First-principles data

polar orthorhombic (Pca21) ZrO2 with Se on 1.56% of the anion sites (Zr₃₂O₆₃Se supercell, cell shape and volume relaxed to zero stress) was studied in HSE (remark: not checked against measurements), where its mean optical permittivity equals 4.82.
the elementary step AlHF* + * → AlF* + H* on Mo(110) was studied in rev-vdW-DF2, where its Al-H distance in the transition state (breaking bond) equals 2.19 Å, its magnitude of the transition state's imaginary frequency (rigid slab) equals 434 cm-1 and its net Bader charge on the adsorbate in the transition state equals 0.01 e.
Within r2SCAN+rVV10, wurtzite AlN with Sc on 12.5% of the cation sites (stress-free, one quasi-random Al42Sc6N48 cell, single domain) is found to have an elastic constant C11 of 365 GPa, an elastic constant C12 of 145 GPa, an elastic constant C13 of 122 GPa, an elastic constant C33 of 308 GPa and an elastic constant C44 of 113 GPa.
Boron trapped by the cobalt vacancy in CoAl [#221] (B coordinated by 8 Al and 6 Co, vacancy formation energy included, B referenced to α-rhombohedral boron and removed Co to elemental Co) was studied in r2SCAN+rVV10 on rescaled r2SCAN geometries (remark: not checked against measurements; run without spin, though r2SCAN would give the crystal moments), where its solution energy (without zero-point energy) equals 3.00 eV.
Within transition-state theory on RPBE//r2SCAN+rVV10, the etch step (*O)2SiF(OH) + HF(g) → (*O)2SiF2 + H2O(g) (HF replacing OH) on amorphous SiO₂ surface with 4.1 OH nm⁻² (starting geometry around one Si atom: Si-F bond of 1.59 Å, Si-O bonds of 1.59, 1.61 and 1.63 Å, in a cell of 1.45 nm²) (remark: r2SCAN+rVV10 missed its lab check on barriers; one patch of a glass that a learned potential made; one site of one small amorphous model; the reference surface relaxed to a lower form; the surface is metastable, as it has a lower form) is found to have a log10 of the rate of crossing the barrier in s⁻¹ (from the gas at 1 Torr, per free site, 25 °C) of -11.0, a log10 of the rate of crossing the barrier in s⁻¹ (from the gas at 1 Torr, per free site, 250 °C) of -5.4, a log10 of the rate of crossing the barrier in s⁻¹ (from the gas at 1 Torr, per free site, 600 °C) of -2.3 and a log10 of the rate constant of crossing the barrier in s⁻¹ (from the adsorbed state, 25 °C) of -3.7.
gaseous Nb(NtBu)⁻ (triplet, anion of: (tert-butylimido)niobium) was studied in r2SCAN-D4//ωB97X-D3(BJ) (remark: the singlet is spin-contaminated, so the true gap is probably about twice this), where its electronic energy of the singlet relative to the triplet equals 0.21 eV.
The reaction Ru(tmm)(CO)3 → Ru(tmm)(CO)2* + CO (Ru(tmm)(CO)3 = tricarbonyl(trimethylenemethane)ruthenium) on amorphous Si₃N₄ surface with 4.3 NH₂ nm⁻² and 4.3 NH nm⁻² (supercell area 1.16 nm², p_gas = 10 Pa) was studied in transition-state theory on ωB97M-V//r2SCAN+rVV10 (remark: r2SCAN+rVV10 missed its lab check on sticking probabilities; its edge-sharing tetrahedra may be unusually reactive; one patch of a glass that a learned potential made; the slab has a lower form), where its log10 of the net rate per site in s⁻¹, ignoring competing reactions (150 °C) equals -11.0, its log10 of the net rate per site in s⁻¹, ignoring competing reactions (250 °C) equals -9.0, its log10 of the net rate per site in s⁻¹, ignoring competing reactions (350 °C) equals -7.6 and its log10 of the net rate per site in s⁻¹, ignoring competing reactions (450 °C) equals -6.5.
Within PBEsol on HSE06 geometries, Si on Hf's site next to interstitial N in monoclinic HfO2 [P21/c] (charge 0, spin 1/2, about C1 symmetry, nucleus: O with 1 Si at 1.85 Å and 3 Hf at 2.21 to 2.49 Å, 2.68 Å from the atom with the most spin) (remark: this charge is never the stable one) is found to have an isotropic ¹⁷O hyperfine coupling a of -3.98 MHz, an axial ¹⁷O hyperfine coupling b (A∥ = a + 2b) of -2.54 MHz, a quadrupole coupling eQVzz/h of ¹⁷O of -2.79 MHz and a net spin on the atom (in its Voronoi cell) of 0.015 electrons.